Calculated properties

NiP$_2$GeSe$_6$ (C2, No. 5)
functional: rev-vdW-DF2
net magnetic moment: 0.2 μB per atom

hexagonal Y$_2$O$_3$ (P$\bar{3}$m1, No. 164)
functional: GW (G0W0@PBE)
calculated smallest direct gap: 5.714 eV
measured: Y2O3 (Ia-3): band gap = 5.6 eV (approximate value)

Nd$_2$O$_3$ (P$\bar{3}$m1, No. 164), under biaxial strain of +0.5% in the (0001) plane
functional: PBEsol
lattice constant a: 3.772 Å
lattice constant c: 5.883 Å
density: 7.709 g/cm³
mean distance to the nearest neighbour: 2.338 Å
shortest distance from O to its first shell of neighbours: 2.270 Å
longest distance from O to its first shell of neighbours: 2.609 Å
measured: unstrained Nd2O3 (La2O3 type, P-3m1): a = 3.82, c = 5.98 Å; unstrained Nd2O3 (P-3m1): density = 7.24 g/cm³

Sn$_2$HfTiO$_6$ (Fm$\bar{3}$m, No. 225)
functional: PBE
volume: 13 Å³ per atom

IrCu$_2$ (I4/mmm, No. 139)
functional: LAK
density of states within about 0.2 eV of the Fermi level: 0.813 states/eV per atom
mean Fermi velocity: 4.056 10⁵ m/s

rhombohedral perovskite CsGeBr$_3$, under biaxial strain of +2% in the (0001) plane
functional: PBE
energy relative to the unstrained cell: 1.248 meV/atom
mean in-plane stress, positive in tension: 0.267 GPa

Cu$_2$NiTi$_3$S$_8$ (R$\bar{3}$m, No. 166), under biaxial strain of -1.6% in the (0001) plane
functional: PBE
volume: 17 Å³ per atom

wurtzite GaN
functional: PBEsol
shear modulus (Hill average): 106.9 GPa
Young's modulus (Hill average): 270.7 GPa
elastic constant C11: 351.1 GPa
elastic constant C12: 135.7 GPa
elastic constant C13: 95.21 GPa
measured: shear modulus = 118 GPa, Young's modulus = 308 GPa (single crystal), C11 = 373 GPa (wurtzite, single crystal, GaN substrate), C12 = 141 GPa (wurtzite, 300 K), C13 = 106 GPa (wurtzite)

TiWTaC$_3$ (C2/m, No. 12)
functional: r²SCAN
remark: doubtful: it includes the strain energy of another functional's geometry
formation energy: -0.6 eV per atom

CoCuAl3 (P3m1), -2% biaxial strain in the (11-20) plane
functional: PBEsol
remark: doubtful
energy relative to the unstrained cell: 10.70 meV/atom

cubic perovskite CsSnBr$_3$, [110] axis strained uniaxially by +2%
functional: PBE
lowest optical phonon at the zone centre (negative if imaginary): -45.65 cm⁻¹

LiCH$_3$O$_3$ (Pna2$_1$, No. 33)
functional: PET-OMat-S+D3(BJ) (machine-learned potential)
volume: 9 Å³ per atom